Relaxed structures from a DFT study of Rh(Me-amd)(CO)2 adsorbed on Rh(111) precovered with 5.7 NH per nm²

They can include metastable forms and reference structures, such as a clean host or a free molecule. Learned potentials proposed many of the starting structures, and made any amorphous part.

A slab (C6H18N11O2Rh101), relaxed in rev-vdW-DF2 with the first 50 atoms held:
138
Lattice="13.4753 0 0 -6.7377 11.67 0 0 0 25" pbc="T T F"
Rh 0 1.556 6
Rh 2.695 1.556 6
Rh 5.39 1.556 6
Rh 8.085 1.556 6
Rh 10.78 1.556 6
Rh -1.347 3.89 6
Rh 1.348 3.89 6
Rh 4.043 3.89 6
Rh 6.738 3.89 6
Rh 9.433 3.89 6
Rh -2.695 6.224 6
Rh 0 6.224 6
Rh 2.695 6.224 6
Rh 5.39 6.224 6
Rh 8.085 6.224 6
Rh -4.043 8.558 6
Rh -1.347 8.558 6
Rh 1.348 8.558 6
Rh 4.043 8.558 6
Rh 6.738 8.558 6
Rh -5.39 10.892 6
Rh -2.695 10.892 6
Rh 0 10.892 6
Rh 2.695 10.892 6
Rh 5.39 10.892 6
Rh 1.348 0.778 8.2
Rh 4.043 0.778 8.2
Rh 6.738 0.778 8.2
Rh 9.433 0.778 8.2
Rh 12.128 0.778 8.2
Rh 0 3.112 8.2
Rh 2.695 3.112 8.2
Rh 5.39 3.112 8.2
Rh 8.085 3.112 8.2
Rh 10.78 3.112 8.2
Rh -1.347 5.446 8.2
Rh 1.348 5.446 8.2
Rh 4.043 5.446 8.2
Rh 6.738 5.446 8.2
Rh 9.433 5.446 8.2
Rh -2.695 7.78 8.2
Rh 0 7.78 8.2
Rh 2.695 7.78 8.2
Rh 5.39 7.78 8.2
Rh 8.085 7.78 8.2
Rh -4.043 10.114 8.2
Rh -1.347 10.114 8.2
Rh 1.348 10.114 8.2
Rh 4.043 10.114 8.2
Rh 6.738 10.114 8.2
Rh 1.344 2.335 10.32
Rh 9.426 2.331 10.32
Rh 5.383 4.673 10.346
Rh 4.041 7.003 10.337
Rh 9.431 6.994 10.344
Rh 5.386 0.005 10.37
Rh 13.467 0 10.376
Rh -1.352 2.341 10.381
Rh 4.035 2.334 10.374
Rh 6.737 2.332 10.388
Rh 0.008 4.662 10.377
Rh 2.697 4.682 10.423
Rh 8.079 4.666 10.387
Rh 10.769 4.661 10.37
Rh -1.346 7.001 10.378
Rh 1.349 7.001 10.384
Rh 6.742 7.032 10.408
Rh -2.696 9.332 10.37
Rh -0.003 9.333 10.38
Rh 2.698 9.328 10.356
Rh 5.388 9.337 10.389
Rh 8.083 9.333 10.358
Rh -4.052 11.658 10.371
Rh 1.343 11.668 10.367
Rh 4.051 11.667 10.42
Rh -1.388 8.568 12.491
Rh -5.371 10.868 12.508
Rh 2.64 1.512 12.582
Rh -0.058 1.55 12.6
Rh 8.11 1.562 12.58
Rh 10.791 1.557 12.599
Rh 1.381 3.844 12.606
Rh -1.363 3.892 12.588
Rh 4.053 3.869 12.6
Rh 6.719 3.92 12.61
Rh 9.382 3.856 12.591
Rh 5.43 6.224 12.579
Rh 8.062 6.192 12.589
Rh 4.057 8.543 12.579
Rh -4.04 8.564 12.612
Rh 2.661 10.847 12.553
Rh -2.75 10.878 12.595
Rh 5.375 1.556 12.726
Rh -2.722 6.211 12.713
Rh -0.021 6.19 12.69
Rh 2.699 6.187 12.73
Rh 1.307 8.563 12.731
Rh -0.026 10.914 12.729
Rh 5.315 10.908 12.741
Rh 6.755 8.575 12.798
N 1.318 2.281 13.807
N 9.439 2.315 13.828
N 4.161 7.007 13.818
N 9.341 7.022 13.844
N 5.39 3.185 13.88
N -1.375 5.365 13.896
N 1.303 6.974 13.905
N 1.394 10.166 13.9
N -1.474 11.614 13.896
C 4.955 10.801 14.635
C 6.756 8.449 14.716
H 1.294 2.086 14.821
H 4.247 7.066 14.842
Rh 6.953 10.468 14.806
H 9.42 2.305 14.855
H 5.385 3.256 14.905
H -1.375 5.331 14.923
H 1.312 6.965 14.933
H 9.255 7.02 14.869
H 1.499 10.221 14.921
H -1.512 11.598 14.923
H -3.215 9.242 15.428
O 4.163 10.874 15.518
O 6.697 7.713 15.65
H -1.01 1.853 15.983
N -4.804 10.451 16.004
N 0.521 0.449 16.067
C -3.762 9.519 16.345
C -0.413 1.326 16.743
C -5.196 11.505 16.702
H -4.183 8.598 16.788
H -3.042 9.942 17.066
H 12.363 0.778 17.401
H 0.113 2.083 17.352
C 2.102 0.3 18.012
H 2.204 1.394 18.02
H -3.656 11.524 18.218
H 1.423 0.024 18.834

A slab (C6H18N11O2Rh101), relaxed in rev-vdW-DF2 with the first 50 atoms held:
138
Lattice="13.4753 0 0 -6.7377 11.67 0 0 0 25" pbc="T T F"
Rh 0 1.556 6
Rh 2.695 1.556 6
Rh 5.39 1.556 6
Rh 8.085 1.556 6
Rh 10.78 1.556 6
Rh -1.347 3.89 6
Rh 1.348 3.89 6
Rh 4.043 3.89 6
Rh 6.738 3.89 6
Rh 9.433 3.89 6
Rh -2.695 6.224 6
Rh 0 6.224 6
Rh 2.695 6.224 6
Rh 5.39 6.224 6
Rh 8.085 6.224 6
Rh -4.043 8.558 6
Rh -1.347 8.558 6
Rh 1.348 8.558 6
Rh 4.043 8.558 6
Rh 6.738 8.558 6
Rh -5.39 10.892 6
Rh -2.695 10.892 6
Rh 0 10.892 6
Rh 2.695 10.892 6
Rh 5.39 10.892 6
Rh 1.348 0.778 8.2
Rh 4.043 0.778 8.2
Rh 6.738 0.778 8.2
Rh 9.433 0.778 8.2
Rh 12.128 0.778 8.2
Rh 0 3.112 8.2
Rh 2.695 3.112 8.2
Rh 5.39 3.112 8.2
Rh 8.085 3.112 8.2
Rh 10.78 3.112 8.2
Rh -1.347 5.446 8.2
Rh 1.348 5.446 8.2
Rh 4.043 5.446 8.2
Rh 6.738 5.446 8.2
Rh 9.433 5.446 8.2
Rh -2.695 7.78 8.2
Rh 0 7.78 8.2
Rh 2.695 7.78 8.2
Rh 5.39 7.78 8.2
Rh 8.085 7.78 8.2
Rh -4.043 10.114 8.2
Rh -1.347 10.114 8.2
Rh 1.348 10.114 8.2
Rh 4.043 10.114 8.2
Rh 6.738 10.114 8.2
Rh 1.344 2.334 10.32
Rh 9.426 2.331 10.32
Rh 5.383 4.673 10.346
Rh 4.041 7.003 10.337
Rh 9.431 6.994 10.344
Rh 5.386 0.005 10.37
Rh 13.467 0 10.376
Rh -1.352 2.341 10.381
Rh 4.035 2.334 10.374
Rh 6.737 2.332 10.388
Rh 0.008 4.662 10.377
Rh 2.696 4.682 10.423
Rh 8.079 4.666 10.387
Rh 10.769 4.661 10.37
Rh -1.346 7.001 10.378
Rh 1.349 7.001 10.384
Rh 6.742 7.032 10.408
Rh -2.696 9.332 10.37
Rh -0.003 9.333 10.38
Rh 2.698 9.328 10.356
Rh 5.388 9.337 10.388
Rh 8.083 9.333 10.358
Rh -4.052 11.658 10.371
Rh 1.343 11.668 10.367
Rh 4.051 11.667 10.42
Rh -1.389 8.568 12.491
Rh -5.371 10.868 12.508
Rh 2.64 1.512 12.583
Rh -0.058 1.55 12.601
Rh 8.11 1.562 12.58
Rh 10.791 1.557 12.599
Rh 1.381 3.843 12.606
Rh -1.364 3.892 12.588
Rh 4.053 3.869 12.601
Rh 6.719 3.92 12.61
Rh 9.382 3.856 12.591
Rh 5.43 6.224 12.579
Rh 8.062 6.192 12.589
Rh 4.057 8.543 12.578
Rh -4.04 8.564 12.612
Rh 2.661 10.847 12.553
Rh -2.75 10.877 12.596
Rh 5.375 1.556 12.726
Rh -2.722 6.21 12.713
Rh -0.022 6.19 12.69
Rh 2.699 6.186 12.73
Rh 1.307 8.562 12.731
Rh -0.026 10.914 12.729
Rh 5.315 10.907 12.74
Rh 6.756 8.575 12.797
N 1.317 2.28 13.808
N 9.439 2.315 13.828
N 4.161 7.007 13.818
N 9.341 7.021 13.845
N 5.39 3.185 13.88
N -1.375 5.365 13.896
N 1.303 6.973 13.905
N 1.394 10.166 13.9
N -1.474 11.614 13.896
C 4.953 10.796 14.634
C 6.757 8.449 14.716
H 1.294 2.088 14.822
H 4.246 7.066 14.842
Rh 6.952 10.469 14.805
H 9.419 2.305 14.855
H 5.385 3.255 14.905
H -1.375 5.331 14.923
H 1.312 6.965 14.933
H 9.255 7.019 14.869
H 1.499 10.22 14.921
H -1.512 11.598 14.923
H -3.228 9.229 15.439
O 4.16 10.865 15.516
O 6.699 7.714 15.65
H -1.022 1.846 15.988
N -4.809 10.45 16.008
N 0.512 0.446 16.075
C -3.773 9.515 16.354
C -0.429 1.316 16.749
C -5.212 11.494 16.715
H -4.197 8.6 16.806
H -3.049 9.941 17.07
H 12.344 0.763 17.399
H 0.091 2.071 17.367
C 2.064 0.266 18.041
H 2.141 1.362 18.081
H -3.687 11.506 18.244
H -5.354 11.623 18.849

A slab (C6H18N11O2Rh101), relaxed in rev-vdW-DF2 with the first 50 atoms held:
138
Lattice="13.4753 0 0 -6.7377 11.67 0 0 0 25" pbc="T T F"
Rh 0 1.556 6
Rh 2.695 1.556 6
Rh 5.39 1.556 6
Rh 8.085 1.556 6
Rh 10.78 1.556 6
Rh -1.347 3.89 6
Rh 1.348 3.89 6
Rh 4.043 3.89 6
Rh 6.738 3.89 6
Rh 9.433 3.89 6
Rh -2.695 6.224 6
Rh 0 6.224 6
Rh 2.695 6.224 6
Rh 5.39 6.224 6
Rh 8.085 6.224 6
Rh -4.043 8.558 6
Rh -1.347 8.558 6
Rh 1.348 8.558 6
Rh 4.043 8.558 6
Rh 6.738 8.558 6
Rh -5.39 10.892 6
Rh -2.695 10.892 6
Rh 0 10.892 6
Rh 2.695 10.892 6
Rh 5.39 10.892 6
Rh 1.348 0.778 8.2
Rh 4.043 0.778 8.2
Rh 6.738 0.778 8.2
Rh 9.433 0.778 8.2
Rh 12.128 0.778 8.2
Rh 0 3.112 8.2
Rh 2.695 3.112 8.2
Rh 5.39 3.112 8.2
Rh 8.085 3.112 8.2
Rh 10.78 3.112 8.2
Rh -1.347 5.446 8.2
Rh 1.348 5.446 8.2
Rh 4.043 5.446 8.2
Rh 6.738 5.446 8.2
Rh 9.433 5.446 8.2
Rh -2.695 7.78 8.2
Rh 0 7.78 8.2
Rh 2.695 7.78 8.2
Rh 5.39 7.78 8.2
Rh 8.085 7.78 8.2
Rh -4.043 10.114 8.2
Rh -1.347 10.114 8.2
Rh 1.348 10.114 8.2
Rh 4.043 10.114 8.2
Rh 6.738 10.114 8.2
Rh 5.389 0.008 10.338
Rh 1.346 2.339 10.321
Rh 9.429 2.331 10.331
Rh 5.385 4.666 10.332
Rh 4.042 7.004 10.348
Rh 9.426 6.994 10.339
Rh 1.352 11.665 10.347
Rh 10.788 0 10.414
Rh 13.466 0.002 10.374
Rh -1.347 2.343 10.378
Rh 4.041 2.334 10.389
Rh 6.75 2.312 10.425
Rh 0.007 4.664 10.375
Rh 2.704 4.687 10.428
Rh 8.07 4.669 10.383
Rh 10.771 4.665 10.371
Rh -1.352 7.001 10.375
Rh 1.344 7.002 10.358
Rh 6.726 7.023 10.443
Rh -2.698 9.329 10.364
Rh -0.006 9.346 10.38
Rh 2.688 9.32 10.369
Rh 5.387 9.338 10.382
Rh 8.077 9.335 10.363
Rh -4.06 11.665 10.373
Rh -1.373 8.591 12.492
Rh -5.385 10.878 12.507
Rh 2.674 1.537 12.59
Rh 5.357 1.534 12.596
Rh -0.04 1.556 12.599
Rh 10.815 1.577 12.591
Rh -1.357 3.897 12.581
Rh 1.374 3.852 12.611
Rh 4.05 3.866 12.609
Rh 6.75 3.877 12.586
Rh 9.39 3.863 12.568
Rh 8.106 6.219 12.574
Rh -4.044 8.572 12.607
Rh 1.306 8.556 12.578
Rh 4.04 8.58 12.558
Rh 2.683 10.846 12.551
Rh -2.78 10.865 12.601
Rh -2.715 6.221 12.731
Rh -0.034 6.201 12.696
Rh 5.423 6.211 12.697
Rh 8.096 1.552 12.795
Rh 2.657 6.213 12.761
Rh 6.747 8.572 12.812
Rh -0.044 10.851 12.751
Rh 5.331 10.92 12.759
N 5.229 0.007 13.844
N 1.333 2.285 13.81
N 5.423 4.557 13.844
N 4.083 7.102 13.834
N 9.558 2.408 13.866
N -1.37 5.36 13.9
N 9.356 7.045 13.86
N 1.259 7.09 13.882
N 1.426 11.542 13.87
C 6.759 8.453 14.731
C 4.973 10.836 14.652
H 1.316 2.094 14.824
Rh 6.967 10.469 14.82
H 5.202 0.056 14.869
H 9.609 2.425 14.892
H 5.415 4.557 14.871
H -1.348 5.331 14.927
H 9.262 7.044 14.884
H 1.267 7.143 14.909
H 4.121 7.156 14.861
H 1.534 11.501 14.892
H -3.208 9.232 15.465
O 4.188 10.932 15.538
O 6.699 7.71 15.66
H -0.967 1.883 15.973
N -4.8 10.444 16.029
N 0.545 0.46 16.071
C -3.765 9.507 16.376
C -0.38 1.353 16.738
C -5.182 11.508 16.716
H -4.195 8.587 16.812
H -3.052 9.925 17.106
H 0.152 2.106 17.346
H 12.386 0.818 17.396
C 2.114 0.306 18.025
H 2.235 1.399 18.024
H -3.654 11.516 18.243
H 1.423 0.051 18.844

A slab (C6H18N11O2Rh101), relaxed in rev-vdW-DF2 with the first 50 atoms held:
138
Lattice="13.4753 0 0 -6.7377 11.67 0 0 0 25" pbc="T T F"
Rh 0 1.556 6
Rh 2.695 1.556 6
Rh 5.39 1.556 6
Rh 8.085 1.556 6
Rh 10.78 1.556 6
Rh -1.347 3.89 6
Rh 1.348 3.89 6
Rh 4.043 3.89 6
Rh 6.738 3.89 6
Rh 9.433 3.89 6
Rh -2.695 6.224 6
Rh 0 6.224 6
Rh 2.695 6.224 6
Rh 5.39 6.224 6
Rh 8.085 6.224 6
Rh -4.043 8.558 6
Rh -1.347 8.558 6
Rh 1.348 8.558 6
Rh 4.043 8.558 6
Rh 6.738 8.558 6
Rh -5.39 10.892 6
Rh -2.695 10.892 6
Rh 0 10.892 6
Rh 2.695 10.892 6
Rh 5.39 10.892 6
Rh 1.348 0.778 8.2
Rh 4.043 0.778 8.2
Rh 6.738 0.778 8.2
Rh 9.433 0.778 8.2
Rh 12.128 0.778 8.2
Rh 0 3.112 8.2
Rh 2.695 3.112 8.2
Rh 5.39 3.112 8.2
Rh 8.085 3.112 8.2
Rh 10.78 3.112 8.2
Rh -1.347 5.446 8.2
Rh 1.348 5.446 8.2
Rh 4.043 5.446 8.2
Rh 6.738 5.446 8.2
Rh 9.433 5.446 8.2
Rh -2.695 7.78 8.2
Rh 0 7.78 8.2
Rh 2.695 7.78 8.2
Rh 5.39 7.78 8.2
Rh 8.085 7.78 8.2
Rh -4.043 10.114 8.2
Rh -1.347 10.114 8.2
Rh 1.348 10.114 8.2
Rh 4.043 10.114 8.2
Rh 6.738 10.114 8.2
Rh 10.776 0.004 10.342
Rh -0.007 4.666 10.346
Rh -4.043 7.004 10.334
Rh 2.694 0.004 10.353
Rh 5.381 0.003 10.356
Rh 1.356 2.336 10.383
Rh 4.025 2.349 10.408
Rh 6.734 2.338 10.355
Rh 9.425 2.336 10.409
Rh 12.127 2.329 10.382
Rh -2.693 4.662 10.373
Rh 2.705 4.674 10.381
Rh 5.393 4.673 10.352
Rh 8.083 4.658 10.389
Rh -1.349 6.996 10.38
Rh 1.332 6.998 10.376
Rh 4.041 6.998 10.354
Rh 6.74 7.003 10.375
Rh -2.695 9.342 10.363
Rh 0.003 9.334 10.362
Rh 2.691 9.336 10.411
Rh 5.381 9.336 10.371
Rh 8.073 9.35 10.382
Rh -6.73 11.662 10.382
Rh 1.355 11.665 10.39
Rh 0.033 1.536 12.499
Rh -4.057 8.601 12.522
Rh -2.752 10.882 12.484
Rh 5.376 1.533 12.587
Rh 8.024 1.571 12.61
Rh 1.371 3.909 12.578
Rh 4.028 3.902 12.591
Rh 6.724 3.891 12.605
Rh -0.064 6.189 12.582
Rh 2.665 6.238 12.584
Rh 8.115 6.25 12.562
Rh -2.721 6.295 12.628
Rh -1.41 8.542 12.577
Rh 6.771 8.551 12.56
Rh 2.732 10.899 12.579
Rh 5.386 10.9 12.57
Rh 10.76 1.53 12.701
Rh -1.326 3.865 12.723
Rh 5.437 6.207 12.731
Rh 4.053 8.527 12.738
Rh 1.298 8.568 12.715
Rh -0.023 10.89 12.698
Rh 2.684 1.602 12.767
Rh 9.399 3.891 12.772
Rh -5.432 10.88 12.774
N 6.694 0.825 13.87
N 10.798 3.065 13.916
N 5.378 4.568 13.871
N 0.089 4.69 13.855
N 9.401 5.572 13.872
N 2.633 7.716 13.883
N 5.527 7.82 13.889
N -0.143 9.292 13.877
N 4.069 11.585 13.865
C 2.409 1.843 14.66
C -5.663 10.803 14.677
Rh -3.757 11.553 14.802
H 6.588 0.807 14.892
H 10.822 3.049 14.944
H 5.384 4.527 14.898
H 0.178 4.686 14.88
H 9.392 5.617 14.898
H 2.663 7.651 14.908
H 5.569 7.872 14.915
H -0.207 9.295 14.903
H 4.112 11.519 14.89
H -3.722 8.108 15.36
O 2.116 2.568 15.553
O 7.121 10.527 15.601
N -3.062 9.978 15.961
N 4.545 0.306 16.129
H 5.122 2.303 16.121
C -3.549 8.664 16.297
C -2.346 10.783 16.736
C 4.902 1.509 16.85
H -4.504 8.709 16.849
H -2.817 8.099 16.899
H 5.802 1.355 17.472
H 4.088 1.875 17.503
C -1.819 10.457 18.099
H -0.816 10.883 18.243
H -1.772 9.374 18.264
H -2.476 10.89 18.871

A slab (C6H18N11O2Rh101), relaxed in rev-vdW-DF2 with the first 50 atoms held:
138
Lattice="13.4753 0 0 -6.7377 11.67 0 0 0 25" pbc="T T F"
Rh 0 1.556 6
Rh 2.695 1.556 6
Rh 5.39 1.556 6
Rh 8.085 1.556 6
Rh 10.78 1.556 6
Rh -1.347 3.89 6
Rh 1.348 3.89 6
Rh 4.043 3.89 6
Rh 6.738 3.89 6
Rh 9.433 3.89 6
Rh -2.695 6.224 6
Rh 0 6.224 6
Rh 2.695 6.224 6
Rh 5.39 6.224 6
Rh 8.085 6.224 6
Rh -4.043 8.558 6
Rh -1.347 8.558 6
Rh 1.348 8.558 6
Rh 4.043 8.558 6
Rh 6.738 8.558 6
Rh -5.39 10.892 6
Rh -2.695 10.892 6
Rh 0 10.892 6
Rh 2.695 10.892 6
Rh 5.39 10.892 6
Rh 1.348 0.778 8.2
Rh 4.043 0.778 8.2
Rh 6.738 0.778 8.2
Rh 9.433 0.778 8.2
Rh 12.128 0.778 8.2
Rh 0 3.112 8.2
Rh 2.695 3.112 8.2
Rh 5.39 3.112 8.2
Rh 8.085 3.112 8.2
Rh 10.78 3.112 8.2
Rh -1.347 5.446 8.2
Rh 1.348 5.446 8.2
Rh 4.043 5.446 8.2
Rh 6.738 5.446 8.2
Rh 9.433 5.446 8.2
Rh -2.695 7.78 8.2
Rh 0 7.78 8.2
Rh 2.695 7.78 8.2
Rh 5.39 7.78 8.2
Rh 8.085 7.78 8.2
Rh -4.043 10.114 8.2
Rh -1.347 10.114 8.2
Rh 1.348 10.114 8.2
Rh 4.043 10.114 8.2
Rh 6.738 10.114 8.2
Rh 0 0.001 10.333
Rh 6.739 2.335 10.35
Rh 2.683 0.005 10.385
Rh 5.389 0.006 10.367
Rh 10.782 0 10.365
Rh 1.342 2.328 10.359
Rh 4.048 2.338 10.363
Rh 9.432 2.336 10.357
Rh 12.128 2.33 10.387
Rh -2.694 4.671 10.367
Rh -0.003 4.668 10.384
Rh 2.689 4.676 10.363
Rh 5.384 4.664 10.389
Rh 8.086 4.667 10.372
Rh -4.041 7.007 10.353
Rh -1.347 7.006 10.398
Rh 1.34 7.003 10.353
Rh 4.035 7.002 10.369
Rh 6.74 6.996 10.366
Rh -2.713 9.337 10.37
Rh 0.006 9.332 10.36
Rh 2.689 9.332 10.382
Rh 5.389 9.341 10.353
Rh 8.076 9.34 10.396
Rh 1.345 11.667 10.386
Rh 9.423 3.902 12.509
Rh -0.036 1.579 12.608
Rh 2.75 1.556 12.618
Rh 5.405 1.581 12.603
Rh 10.761 1.601 12.614
Rh 1.358 3.834 12.6
Rh -1.34 3.86 12.616
Rh 4.023 3.954 12.624
Rh 6.727 3.959 12.599
Rh 2.68 6.242 12.604
Rh 5.373 6.22 12.633
Rh 8.094 6.195 12.626
Rh 6.713 8.545 12.596
Rh -4.089 8.571 12.613
Rh -1.359 8.625 12.584
Rh 1.384 8.588 12.604
Rh 4.055 8.62 12.607
Rh -5.351 10.891 12.611
Rh -2.723 10.934 12.642
Rh -0.016 10.858 12.601
Rh 2.7 10.877 12.624
Rh 5.401 10.911 12.604
Rh 8.083 1.558 12.708
Rh -2.687 6.236 12.71
Rh 0.005 6.231 12.711
N 0.022 0.009 13.805
N 6.686 2.421 13.817
N 2.706 3.107 13.849
N 5.361 7.799 13.842
N 9.489 0.753 13.862
N -1.348 5.367 13.891
N 9.378 7.046 13.858
N 1.414 7.068 13.856
N -1.373 10.146 13.856
H -0.005 0.014 14.831
H 9.518 0.748 14.887
H 6.632 2.485 14.855
H 2.644 3.104 14.874
H -1.359 5.346 14.917
H 1.481 7.104 14.881
H 9.362 7.083 14.884
H 5.35 7.858 14.867
H -1.346 10.125 14.882
H 4.327 4.929 15.45
H 7.202 6.604 15.392
H 4.489 1.799 16.168
C 4.558 4.734 16.516
C 7.143 6.322 16.46
C 5.94 4.178 16.619
N 7.058 4.893 16.607
N 6.249 2.866 16.687
H 5.8 0.845 16.879
C 5.285 1.813 16.935
Rh 8.287 3.26 16.911
H 3.815 4.031 16.915
C 9.96 4.046 16.929
O -2.494 4.588 16.912
H 6.278 6.84 16.911
H 8.045 6.69 16.969
H 4.469 5.685 17.058
C 9.007 1.591 17.263
O 9.425 0.542 17.509
H 4.818 1.888 17.934
